Simulation summary

When the homogeneous gas reaction in which BBr3 and SiH2Cl2 swap ligands to yield BBr2Cl and SiH2BrCl is calculated with ωB97X-D3(BJ), the d(B-Br) for the reacting bond of reactant 1 is 1.89 Å, the Mayer bond order (MBO) of the reactive B–Br bond in the first reactant is 1.38, the B Hirshfeld charge (first reactant) is 0.09 e, the reacting Si-Cl bond distance in reactant 2 is 2.04 Å, the Mayer bond order of the reacting Si-Cl bond in the second reactant is 1.18 and the charge on the silicon centre in the second reactant by Hirshfeld partitioning is 0.35 e.
We ran PBE0-D3(BJ) on gaseous BBr3 and found that its d(B-Br) is 1.89 Å.